Simulation summary

Formula & Space group & Method & max. atomic moment [μ_B] & Magnetization [T] & Lowest energy among non-FM spin configurations, referenced to FM [meV per magnetic atom] \\
\hline
CrFe4Ra3O12 & C2 & r2SCAN+U & 3.66 & 0.00 & -322 \\